DFT results

| Formula | Space group | Case | Functional | Remark | Result |
|---|---|---|---|---|---|
| hexagonal Pd2Ge(11-21) | - | - | r2SCAN | on the second side of (11−21), next to Pd | kinetic barrier to dissociation of surface-bound H2S with the r2SCAN meta-GGA 0.20 eV; DFT-r2SCAN energy of side-by-side H2S dissociation products -1.39 eV; E_TS(H2S dissociation, r²SCAN) -0.637 eV |
| CsYS2 | R-3m, No. 166 | P_S defect | r2SCAN+rVV10 | - | room-temperature linewidth of the acceptor emission band 0.40 eV; defect Huang-Rhys factor S 19.2 |